Computed values

α-cristobalite SiO2(101) with 4.9 single silanols per nm², C atom (in a molecule with no bond to the surface; bonded to 2 H and 2 C; C-C 1.53 Å) of intact adsorbed BuPO3H2, coverage 0.61 per nm² by r2SCAN ΔSCF on r2SCAN+rVV10 geometries (remark: its lab check passed, but had no case like this) -> C 1s XPS binding energy referred to the vacuum level of the surface before adsorption and calibrated to a single measured peak 290.67 eV